Calculated properties

crystal & case & functional & remark & result \\
\hline
one tantalum atom incorporated on the aluminum sublattice in the outermost plane of the aluminum-terminated (100) face of RuAl & - & BEEF-vdW on rescaled rev-vdW-DF2 geometries & the same calculation in rev-vdW-DF2 missed its lab check on pure metals & E$_f$(Ta_Al) with respect to solid Ta and Al 1.01 eV; impurity segregation energy, E(this site) − E(same site type 5.8 Å deep) 1.44 eV \\
Ge-doped Rh(111) (one substitutional dopant, site 2.2 Å below the surface) & - & RPBE on rescaled rev-vdW-DF2 geometries & the same calculation in rev-vdW-DF2 missed its lab check on pure metals & E$_f$(Ge_Rh) with respect to solid Ge and Rh -0.84 eV; impurity segregation energy, E(this site) − E(same site type 4.3 Å deep) -0.27 eV \\
Ag substituting for one Ta atom at a depth of 3.3 Å in Si-terminated TaSi$_2$(10$\bar{1}$2) & - & rev-vdW-DF2 & this method missed its lab check on pure metals & E$_f$(Ag_Ta) with respect to solid Ag and Ta 3.21 eV; impurity segregation energy, E(this site) − E(same site type 4.2 Å deep) -0.43 eV \\
Br-doped W(110) (one substitutional dopant, site 2.2 Å below the surface) & - & BEEF-vdW on rescaled rev-vdW-DF2 geometries & the same calculation in rev-vdW-DF2 missed its lab check on pure metals & energy to replace one tungsten atom with bromine, referred to gaseous HBr less half a molecule of H$_2$ and to solid tungsten 5.22 eV; impurity segregation energy, E(this site) − E(same site type 4.4 Å deep) -0.03 eV \\
platinum incorporated at one Si lattice site 3.2 Å beneath the Mo$_3$Si(110) surface (Si-terminated) & - & BEEF-vdW on rescaled rev-vdW-DF2 geometries & the same calculation in rev-vdW-DF2 missed its lab check on pure metals & E$_f$(Pt_Si) with respect to solid Pt and Si 0.89 eV \\
H in place of one Al atom 2.3 Å below the Al-terminated θ-CuAl2(001) surface & H sits at the side of the vacancy, whose formation is included & BEEF-vdW on rescaled rev-vdW-DF2 geometries & the same calculation in rev-vdW-DF2 missed its lab check on pure metals & substitution energy (H taken from gaseous ½ H2, Al returned to solid Al) 1.27 eV; impurity segregation energy, E(this site) − E(same site type 4.7 Å deep) -0.21 eV \\
P substituting for one Ti atom 1.0 Å beneath the Si-terminated (021) surface of C49-TiSi$_2$ & axes a < c < b, P relaxes off the site & BEEF-vdW on rescaled rev-vdW-DF2 geometries & the same calculation in rev-vdW-DF2 missed its lab check on pure metals; the real surface would probably be partly covered by its own adatoms; metastable, as the impurity lies lower away from the site & E$_{form}$(P_Ti) with respect to PH$_3$(g) − 3/2 H$_2$(g) and solid Ti 2.47 eV \\
Ti in place of one Pd atom 3.9 Å below the Pd(100) surface & - & BEEF-vdW on rescaled rev-vdW-DF2 geometries & the same calculation in rev-vdW-DF2 missed its lab check on pure metals & E$_f$(Ti_Pd) with respect to solid Ti and Pd -3.16 eV \\